Crystal; Symmetry; System; Method; Surface energy γ [J m-2]
Sc4Zn3Ga intermetallic; R-3m; (01-15) surface plane; r²SCAN; 1.54
zinc rhodium oxide spinel; -; (111) surface plane; r²SCAN; 1.75